Computed values

Formula & Symmetry & System & Theory & Remark & Result \\
\hline
B2 nickel monoaluminide & Pm$\bar{3}$m & Al-site Ru ($\mathrm{Ru_{Al}}$) & RPBE & not checked against measurements & isotropic principal value of the elastic dipole (positive if it expands the crystal) 1.4 eV \\
diamond cubic silicon & Fd$\bar{3}$m & interstitial Ag ($\mathrm{Ag_{i}}$), most stable configuration on the diffusion path & r²SCAN & this method missed its lab check & isotropic principal value of the elastic dipole (positive if it expands the crystal) (charge +1, Fermi level at the valence band top) 8.6 eV \\
B2 RuAl & Pm-3m & Ru on Al's site & RPBE & not checked against measurements & isotropic principal value of the elastic dipole (positive if it expands the crystal) 2.6 eV \\
zinc-blende SiGe & - & interstitial vanadium, ordered alloy, lowest-energy configuration for each charge state & DD-r2SCAN & not checked against measurements & isotropic principal value of the elastic dipole (positive if it expands the crystal) (charge +2, Fermi level at the valence band top) 5.7 eV \\